DFT results

F_O defect in a-In-Zn-O (In/Zn = 2/1), at an O site originally bonded to In at 2.05 Å, In at 2.10 Å, In at 2.20 Å, In at 2.34 Å | DFT-HSE06 (remark: a learned potential made the glass; not checked against measurements; one site in one model) | Fermi level, counted upwards from the conduction band minimum, at which the ion takes two electrons and parts into a neutral O vacancy and a distant ion (charge +1) 0.87 eV
Al$_{3}$Pd$_{2}$ [P$\bar{3}$m1], unsupported Ø 0.44 nm nanowire with [10$\bar{1}$0] axial orientation, made, 7 atoms per repeat, as Al4Pd3 | DFT-r2SCAN (remark: this method missed its lab check on elements' work functions; partly reconstructed from the ideal cut; magnetic here, unlike the bulk, perhaps spuriously) | work function 3.79 eV
conversion of adsorbed IrF$_{6}$ and adsorbed boron into adsorbed IrF$_{5}$ and adsorbed BF on Ir(100) | optB88-vdW//rev-vdW-DF2 (remark: the same calculation in rev-vdW-DF2 missed its lab check) | activation barrier from the separately adsorbed reactants 0.65 eV
O vacancy complexed with 2 H near the Al$_{2}$O$_{3}$/Ga-terminated GaAs(001) heterointerface, 0.1 Å into the amorphous Al2O3 from interface 1, the upper cation-terminated (001) face of GaAs against Al2O3 | DFT-r2SCAN (remark: one site in one model; shallow levels aren't counted; the passivant doesn't stay bonded at the defect; includes a wider rearrangement of the stack) | stable charge with the Fermi level at the VBM of GaAs 4 e | stable charge with the Fermi level at the CBM of GaAs 0.00 e
α-Al$_{2}$O$_{3}$ [R$\bar{3}$c], Hf on the Al site neighboring F on the O site, charge +1, spin 1/2, about C1 symmetry, nucleus: Al with 6 O at 1.84 to 2.00 Å, 3.61 Å from the atom with the most spin | DFT-HSE06 (remark: the isotropic part lacks core polarization) | principal ²⁷Al hyperfine value (smallest in size) 16.7 MHz | principal ²⁷Al hyperfine value (middle in size) 16.9 MHz | principal ²⁷Al hyperfine value (largest in size) 19.7 MHz
BaTiO$_{3}$-based perovskite alloy with 2 La on the Ba sublattice and 2 Sc on the Ti sublattice per 8 formula units, one quasi-random cell, stress-free | HSE06 on r2SCAN+rVV10 geometries (remark: not checked against measurements) | energy relative to 0.75 perovskite BaTiO3 + 0.25 perovskite LaScO3 6.6 meV per formula unit
Si substituting for Ni at the coincidence interface of NiAl(110) with N-terminated wurtzite AlN(000$\bar{1}$), one solute atom per 0.93 nm², matched at 8:11 surface cells, rotated by 12.4°, AlN strained by 3.7% and -2.7% | RPBE (remark: the same calculation in r2SCAN missed its lab check; an idealized interface, with no sites tried inside the AlN; the conductor would break within itself first) | Rice-Wang change in the work of separation per solute atom (negative if embrittling) (solute on the NiAl fracture surface) -0.29 eV
(0001) face of β-Si$_{3}$N$_{4}$ bearing 6.0 NH$_{2}$ and 6.0 NH per 100 Å², reaction Al-N-H* + TaCl5 → Al-N-TaCl4* + HCl (next cycle's ligand exchange; following N-H* + AlMe3 → N-AlMe2* + CH4 and then N-AlMe2* + NH3 → N-AlMe(NH2)* + CH4 and then N-AlMe(NH2)* + NH3 → N-Al(NH2)2* + CH4; the grafted Al is bonded to one N and two NH2 of the surface), 1.50 nm² cell | RPBE//r2SCAN+rVV10 (remark: not checked against measurements) | reaction energy (from the separated reactants to the separated products) -0.08 eV | reaction energy (from the separated reactants to the separated products, at the best site found) -0.62 eV | reaction energy (from the separated reactants to the adsorbed products, before desorption) -0.15 eV | desorption energy of the gaseous product 0.08 eV
Si$_{2}$Cl$_{6}$ on clean In$_{0.5}$Ga$_{0.5}$As(110), coverage 0.69 per nm², reacted: split into Si2Cl5 (on As) and Cl (on Ga), 1 Si-Cl bond opened | ωB97M-V//r2SCAN+rVV10 (remark: the same calculation in r2SCAN+rVV10 missed its lab check; the alloy is an ordered stand-in; other products may be lower) | reactive adsorption energy from the gas (negative if exothermic) -1.62 eV
wurtzite GaN with Li on 2.08% of the cation sites and Si on 4.17% of the cation sites, stress-free, one quasi-random Ga45Si2LiN48 cell, uniform polarization reversal through the layered hexagonal structure | DFT-PBEsol (remark: not checked against measurements) | switching barrier 446.2 meV per formula unit | energy of the reversed state relative to the start, with the dopants left in place -0.2 meV per formula unit | spontaneous polarization (half the charge switched along c) 134.5 μC/cm²
gas-phase dissociative electron attachment e⁻ + Co(CO)2(NO)(PMe3) → Co(CO)2(PMe3) + NO⁻ | PBE0-D3(BJ)//ωB97X-D3(BJ) (remark: not checked against measurements) | thermochemical threshold energy at 0 K 1.90 eV
O interstitial near the amorphous HfO$_{2}$/amorphous InGa$_{3}$Zn$_{2}$O$_{8}$ interface, 0.3 Å into the amorphous InGa3Zn2O8 from interface 1, bonded to 1 O + 2 Zn at charge +1, bonded to 2 Hf + 2 Zn at charge -2 | TASK (remark: one site in one model; shallow levels aren't counted; includes a wider rearrangement of the stack) | stable charge with the Fermi level at the VBM of amorphous InGa3Zn2O8 1 e | stable charge with the Fermi level at the CBM of amorphous InGa3Zn2O8 -2 e
Mo(N(CH$_{3}$)$_{2}$)3/Mo(321) with 13.2 nm⁻² of preadsorbed O, 1.67 nm² cell | rev-vdW-DF2 (remark: this method missed its lab check on clean surfaces; the layer has a lower arrangement that the search missed) | formation energy (against Mo(s), CH4(g), NH3(g) and H2(g)) 3.08 eV
monoclinic P21/c ZrO$_{2}$ co-doped with Mg (6.25%) and Nb (12.5%) on the cation sublattice, stress-free, one quasi-random Zr26Nb4Mg2O64 cell | r2SCAN+rVV10 | effective coordination number of Nb 6.1 | mean bond length of Nb 2.028 Å | effective coordination number of Zr 6.7 | mean bond length of Zr 2.137 Å | effective coordination number of Mg 6.4 | mean bond length of Mg 2.158 Å
wurtzite-structure AlN containing 16.7 at.% indium and 16.7 at.% lanthanum relative to total cations, stress-free, one quasi-random Al32In8La8N48 cell | DFT (LDA) (remark: the same calculation in r2SCAN+rVV10 missed its lab check) | optical permittivity perpendicular to c 6.02 | optical permittivity along c 6.12
ordered Ga$_{0.5}$Al$_{0.5}$Sb [P$\bar{4}$m2], W on the Al site, an ordered alloy | DD-RSH-CAM | emission width at 300 K (hole capture at charge 0) 0.23 eV
a single Ir adatom at an A step (with a square microfacet) of Ag(111) | transition-state theory on PBEsol with r2SCAN+rVV10's prefactor (remark: the same calculation in r2SCAN+rVV10 missed its lab check on barriers; the adatom is metastable, as it's lower once it enters or rearranges the surface) | rate per path of descending the step by a hop (25 °C) 4.2e-08 s⁻¹ | rate per path of descending the step by a hop (100 °C) 0.00039 s⁻¹ | rate per path of descending the step by a hop (250 °C) 13 s⁻¹ | rate per path of descending the step by a hop (400 °C) 4200 s⁻¹
clean (10$\bar{1}$0) surface of GaN, surface Ga atom (bonded to 3 N, and to O of the adsorbate; 0.1 Å below the adsorbate-free surface's top heavy atom) beside adsorbed atomic O, coverage 1.01 per nm² | PBEsol ΔSCF on r2SCAN+rVV10 geometries (remark: its lab check passed, but had no case like this; its calibration, in a metal, may not carry over) | core-level Ga 2p3/2 binding energy (from the vacuum level of the adsorbate-free surface, calibrated to one measured line) 1121.90 eV
hydroxylated rutile-phase SnO$_{2}$(110) bearing 4.7 terminal and 4.7 bridging OH groups per nm², reaction OH* + AcOH → OAc* + H2O (surface group's replacement), 1.29 nm² cell | r2SCAN+rVV10 (remark: sensitive to the slab's thickness) | zero-point correction to the activation barrier (from the adsorbed state) -0.08 eV | zero-point correction to the transition-state energy (relative to the separated reactants) -0.03 eV | zero-point correction to the adsorption energy before reaction 0.05 eV | zero-point correction to the reaction energy (from the separated reactants to the separated products) -0.07 eV
bilayer of GaSe-type Ga2SSe (Se-Ga-Ga-S from the bottom) on GaS in AbbA CaaC stacking, sites lettered from the bottom, anions in capitals, strained to a common lattice | r2SCAN+rVV10 (remark: not checked against measurements) | energy relative to AbbA BccB stacking -1.97 meV per unit cell | interlayer spacing between the facing atomic planes 3.259 Å | electrostatic potential step (vacuum above minus below) -194.6 mV | interlayer shear mode of rigid layers 14.9 cm-1 | interlayer breathing mode of rigid layers 27.9 cm-1 | electron transfer from the lower layer to the upper -0.79 ×10¹² cm⁻²
second transition state in the aqueous cleavage of the Si-O bond of Si(CH3)2(OH)-OSi(OH)3 (a cluster model of a low-k organosilicate) by F⁻, 3 further explicit waters, etchant at 1 mol/L, associative path; at this point: Si-O breaks | B3LYP-D4/C-PCM | Si-O distance (bond to the leaving group) 2.283 Å | magnitude of the imaginary frequency 103 cm-1
SiH$_{2}$Cl$_{2}$ on the Si-terminated RhSi(011) surface (MnP type, axes b < a < c) with a precoverage of 12.6 Si per nm², 1.58 nm² cell | optB88-vdW//rev-vdW-DF2 (remark: the same calculation in rev-vdW-DF2 missed its lab check on clean surfaces; the search may have missed a lower arrangement of the layer) | adsorption energy (negative if bound) -0.51 eV
NV [P$\bar{6}$m2], Be on the N site, rich limits set by the pure elements or spontaneous vacancies, ignoring other compounds | optB86b-vdW on r2SCAN geometries (remark: not checked against measurements; a structure wasn't relaxed in its final electronic state) | solution energy (V-rich, Be from bulk Be) 3.83 eV | solution energy (N-rich, Be from bulk Be) 6.56 eV
C-type O$_{3}$Y$_{2}$, N on the O site, net spin 1 μB at charge +2 and 0 μB at charge +1 | DFT-HSE06 (remark: one charge is never the lowest (negative U); the spin is unsure; the host also self-traps holes; such energies were too low in their lab check) | vertical emission energy if radiative (hole capture at charge +1) 0.72 eV | vertical photoionization energy (hole release from charge +2) 3.35 eV
TiSi2 [Cmcm], C trapped at a vacancy of Si, the lowest of the inequivalent Si sites, C next to 2 Si and 2 Ti | DFT-r2SCAN | vibrational energy ħω of C in the fixed host (lowest of three modes) 33 meV | vibrational energy ħω of C in the fixed host (middle of three modes) 46 meV | vibrational energy ħω of C in the fixed host (highest of three modes) 60 meV
Cl-terminated Si(100)-(2×1) (one Cl per dimer atom), etch step (*Si)2(*SiCl)Si• + PF5(g) → (*Si)2(*SiCl)SiF + PF4(g) (the dangling bond taking F from PF5), 1.18 nm² cell | transition-state theory on RPBE//r2SCAN+rVV10 (remark: r2SCAN+rVV10 missed its lab check on barriers; semilocal DFT tends to lower or remove radicals' barriers) | log10 of the rate of crossing the barrier in s⁻¹ (from the gas at 1 Torr, per free site, 25 °C) -13.9 | log10 of the rate of crossing the barrier in s⁻¹ (from the gas at 1 Torr, per free site, 250 °C) -6.7 | log10 of the rate of crossing the barrier in s⁻¹ (from the gas at 1 Torr, per free site, 600 °C) -2.6
amorphous In-Ga oxide (In:Ga = 2:1), In atom (with a share of the trapped electrons; neighbours O at 2.09, 2.13 and 2.23 Å; nearest metal In at 2.83 Å; 3.17 Å from the defect) at interstitial H (charge -1; as a hydroxyl; nearest metals In at 2.8 Å, In at 2.9 Å, Ga at 2.9 Å, In at 3.0 Å and In at 3.1 Å) | DFT-r2SCAN (remark: a learned potential made the glass; metals trap two of the electrons, and in HSE06 such forms are almost never as stable as charge +1; includes a lasting rearrangement of the glass) | gain of s electrons in the atom's sphere (relative to the same atom without the defect) 0.17
Si(111):H, reaction Cl(g) + H* → HCl(g) (abstraction by a radical) at a surface Si atom, 1.15 nm² cell | r2SCAN+rVV10 (remark: its k-points omit Γ, so the gap may be too wide; other bonds change too) | highest occupied level of the slab (after the step, with any gaseous product gone, relative to vacuum) -5.02 eV | lowest unoccupied level of the slab (after the step, with any gaseous product gone, relative to vacuum) -3.96 eV
BH$_{3}$ adsorbed on Rh(111) precovered with 2.5 Me-amd per nm², 1.57 nm² cell, Me-amd: N,N'-dimethylacetamidinate | r2SCAN+rVV10//rev-vdW-DF2 (remark: the same calculation in rev-vdW-DF2 missed its lab check on clean surfaces; the slab's lower magnetic state isn't used; the clean surface's cell may differ in width) | change in adsorption energy from the clean surface (positive if weaker) 0.05 eV
monoclinic HfO$_{2}$, Cu interstitial defect neighboring Ca on the Hf site, charge +1, atom: Ca with 7 O at 2.20 to 2.38 Å and 1 Cu at 2.56 Å, part of the defect | PBEsol ΔSCF on r2SCAN geometries (remark: such values missed their lab check, which had only other elements) | core-level Ca 2p binding-energy shift (relative to Ca on Hf's site at charge -2) 0.60 eV
Mg-substituted GaP (F-43m, Ga-site dopant fraction 6.25%, dopant concentration 1.5×10²¹ cm⁻³), periodic array of neutral dopants, at the undoped r2SCAN lattice, no spin-orbit coupling | HSE06 on r2SCAN geometries (remark: this method missed its lab check) | calculated change in the band gap on doping (between the host-like band edges) -0.017 eV
loss of one H from SiHOC(CH$_{3}$)(CHC(CH$_{3}$)(O))* to form SiOC(CH$_{3}$)(CHC(CH$_{3}$)(O))* and H* on platinum (111) | optB88-vdW//rev-vdW-DF2 (remark: not checked against measurements) | reaction energy (each species adsorbed separately) 0.12 eV